Computed values

perchlorobenzene [P-1], scheme: TS, parts: molecules | PBE+TS | volume in PBE+TS: 19.92 Å³ per atom | lattice energy in PBE+TS: 92.5 kJ/mol